First-principles data

HSE06 gives the (11-20) Ni₄Sn₂YZn surface [R-3m] (8.4 Å film) (remark: doubtful: it includes the strain energy of another functional's geometry) a surface energy of 1.35 J/m².
HSE06 predicts that a neutral Ga-on-La antisite in LaZr2Ga2 [I4/mmm] (25-atom cell) has a density of states within about 0.4 eV of the Fermi level of 0.867 states/eV per atom.
vdW-DF2 predicts that the (100) CdGeK₂O₄ surface [I-4] (11.8 Å film) has an ionization potential of 6.00 eV.
vdW-DF-C09 predicts that the (110) NbRu₂Zr surface [Fm-3m] (4.5 Å film) has a density of states within about 0.2 eV of the Fermi level of 0.870 states/eV per atom.
HSE06 gives a tantalum atom occupying a silver lattice site (site 1 of 2) in Ag₃PS₄ [Pmn2₁] (1 in 12) a lattice constant a of 7.605 Å, a lattice constant b of 7.218 Å, a lattice constant c of 6.661 Å, a mean distance from the doped site to its 4 nearest neighbours of 2.307 Å and a change in volume per atom of 3.937 %.
PBEsol gives In₂La₃Mg₃Pd [P-62m] a volume of 26.2 Å³ per atom.
BEEF-vdW gives the (001) KNaO₆Ru₂ surface [C2/c] (13.7 Å film) (remark: not the ground state) an electron affinity of 4.58 eV.
PET-MAD-S 1.6 (machine-learned potential) gives Ta₅W₃ [Im-3m] an energy of mixing from W and Ta in the Im-3m structure of -55.23 meV/atom, a Poisson's ratio (Hill average) of 0.369, a longitudinal speed of sound in a polycrystal of 3.667 km/s, a transverse speed of sound in a polycrystal of 1.669 km/s and an elastic Debye temperature of 217.4 K.
LDA predicts that the (11-20) AgCu₂Ru surface [P3m1] (8.0 Å film) has a net magnetic moment of 0.00 μB per atom.
r2SCAN50 predicts that neutral interstitial hydrogen in O₆RhRuSr₂ [R-3] (30-atom cell) has a net spin moment of the cell of 8 μB and a largest spin moment on one atom of 2.323 μB.
BEEF-vdW predicts that a neutral missing cobalt atom in Co₂Np [Fd-3m] (24-atom cell, Np-rich) (remark: doubtful: it includes the strain energy of another functional's geometry) has a formation energy of -0.14 eV.
r2SCAN gives a neutral missing cobalt atom in Co₄InSe₈ [F-43m] (26-atom cell) a mean outward shift of the defect site's first shell of neighbours of 0.143 Å and a largest shift of a host atom of 0.293 Å.